Calculated properties

Compound  Space group  Case  Theory  Remark  Result
Al  Fm-3m  free-standing 0.69 nm thick (111) film, 3 atomic layers, with 7.3 H atoms/nm² adsorbed in an ordered layer on the top face  DFT-r2SCAN  the adsorbed layer is unstable against desorbing as molecules  separation of atomic planes 1 and 2 from the top after relaxation 2.255 Å; separation of atomic planes 2 and 3 from the top after relaxation 2.310 Å
antipolar Pbca phase of Hf0.5Zr0.5O2 with Y and P substituted on 9.38% and 9.38% of the cation sites, respectively  -  stress-free, one quasi-random Hf13Zr13Y3P3O64 cell  DFT-r2SCAN  not checked against measurements  shortest axis of the pseudocubic unit cell 5.059 Å; second-longest pseudocubic lattice parameter 5.168 Å; largest pseudocubic lattice parameter 5.313 Å